| Compound | Symmetry | Functional | E_f [eV atom⁻¹] |
|---|---|---|---|
| Ti4AlSi4Ge3 | C2, No. 5 | DFT (PBEsol) | -0.55 |